Calculated properties

formula  case  method  remark  result
dissociation of adsorbed Al(N(CH3)2)2Br into adsorbed Al(N(CH3)2)Br and N(CH3)2 on Al-terminated Al3Ti(110)  -  RPBE//rev-vdW-DF2  this method puts whole depositions too far uphill  ΔE_rxn (species adsorbed separately) -0.16 eV
3C-SiC  Hf replacing C  G₀W₀@r2SCAN + r2SCAN relaxation energies  spin-orbit coupling matters here, and is left out; less sure for a partly filled d or f shell; an unsure finite-size correction; not converged with the cell's size; not checked against measurements  triple donor level (3+/2+) above E_v 0.38 eV
TS2 for cleavage of the Zr–O bond of the ZrO2 model cluster ZrF3-OZr(OH)3 by HCl in water  3 further explicit waters, etchant at 1 mol/L, its parts already together, a path on which the metal first binds the new group; at this point: Zr-O breaks  ωB97M-V/SMD//B3LYP-D4  -  Wiberg bond index of the Zr–O bond to the leaving group 0.06; IAO partial charge of the central Zr 1.82 e; intrinsic atomic orbital (IAO) charge of the departing oxygen -0.84 e
the gas-phase reaction NH3 + cyclo[OSiH2OSiH2] → NH2SiH2OSiH2OH  second reactant: a molecular model of a siloxane ring of two Si; surface modeled: silica  transition-state theory with Eckart tunneling on ωB97M-V//ωB97X-D3(BJ)  not checked against measurements  log10 of the bimolecular rate constant in cm³/(molecule·s) at 100 °C (high-pressure limit) -18.9; log10 of the bimolecular rate constant in cm³/(molecule·s) at 200 °C (high-pressure limit) -17.6; log10 of the bimolecular rate constant in cm³/(molecule·s) at 300 °C (high-pressure limit) -16.8; log10 of the bimolecular rate constant in cm³/(molecule·s) at 400 °C (high-pressure limit) -16.1
tetragonal (P42/nmc) ZrO2 with Ca on 3.12% of the cation sites and compensating vacancies on 1.56% of the O sites  clamped to the polar phase's (111) plane at 0% biaxial strain, in its own lowest orientation, one quasi-random Zr31CaO63 cell  r2SCAN+rVV10  -  mean Born effective charge on Ca atoms 2.54 e; mean Born effective charge on Zr atoms 5.41 e; mean Born effective charge on O atoms -2.70 e
polar orthorhombic (Pca21) ZrO2 with Ca on 3.12% of the cation sites, compensating vacancies on 1.56% of the O sites and uncompensated vacancies on 1.56% of the O sites  stress-free, one quasi-random Zr31CaO62 cell, uniform polarization reversal with the polar and spacer layers swapping roles  r2SCAN+rVV10  this method missed its lab check; real films switch at far lower fields  forward-switching intrinsic E_c, from the steepest gradient of the energy–polarization path 7.8 MV/cm; intrinsic coercive field from the maximum slope of the switching path, backward 4.7 MV/cm
a Si dangling bond (backed by two Si and one O) near the interface of SiO2 on Si(001) (model 3)  0.7 Å into the Si from interface 2, total charge +1, reaction: Si-H + H on an anion → bare Si + H2  HSE06  one path at one site in one model; the H2 is bound to the site; this method missed its lab check  energy of the reaction's starting structure, taking an isolated uncharged dangling bond plus free H2 plus a hole at the silicon valence-band top as zero -0.25 eV; transition state (TS) energy with the noninteracting neutral dangling bond, H2 gas molecule and Si valence-band-edge hole as the reference -0.04 eV; E_final − [E(isolated DB⁰) + E(H2, gas) + E(h⁺ at Si VBM)] -0.09 eV
amorphous InGaZnO4 of low density (5.53 g/cm³)  O atom (bonded to 2 Ga and 1 Zn at 1.82 to 1.94 Å), defect-free, quenched sample 1  HSE06 on r2SCAN geometries  such values missed their lab check; a learned potential made the glass  C_Q(¹⁷O) 4.94 MHz
the aqueous cleavage of the Si-O bond of SiF3-OSi(CH3)3 (a cluster model of a silylated oxide or low-k film) by water (helped by H3PO4)  3 further explicit waters, etchant at 1 mol/L, associative path  ωB97M-V/SMD//B3LYP-D4  this method missed its lab check  electronic energy of INT3 (adduct) relative to the separated reactants -32.9 kJ/mol; electronic energy change from the isolated reactants to the fourth TS (cleavage of the silicon–oxygen bond) -18.7 kJ/mol; E_elec(PC) rel. to isolated reactants -27.2 kJ/mol
Ni + Hg system (two neutral atoms in free space)  lowest electronic state found, head-on collision, by centre-of-mass energy  scalar-relativistic r2SCAN  not checked against measurements  apsis of the collision at 1 eV 2.021 Å; apsis of the collision at 3 eV 1.868 Å; apsis of the collision at 10 eV 1.637 Å; apsis of the collision at 30 eV 1.400 Å; apsis of the collision at 100 eV 1.130 Å; apsis of the collision at 300 eV 0.888 Å
Al_4 cluster on 1L-WS2  lowest heaped or upright form  r2SCAN+rVV10  -  r_min(Al-Al) within the cluster 2.48 Å; shortest adsorbate–S(surface) distance 2.41 Å; net atomic charge summed over the cluster, Bader method 1.18 e; net spin magnetization of the cluster by Hirshfeld partitioning 0.0 Bohr magnetons; adhesion energy of the cluster to the support, without cluster relaxation energy (positive = attractive) 1.39 eV
beta-Si3N4  Al replacing Si next to H in an interstitial position, charge -1, spin 1/2, about Cs symmetry, nucleus: N with 2 Si at 1.70 Å and 1 Al at 1.84 Å, 2.37 Å from the atom with the most spin  DD-PBE0 on HSE06 geometries  this charge is never the stable one  a_iso(¹⁴N) 8.63 MHz; nitrogen-14 anisotropic hyperfine parameter (A∥ − a)/2 3.72 MHz; site spin magnetisation (Voronoi-cell integration) 0.062 electrons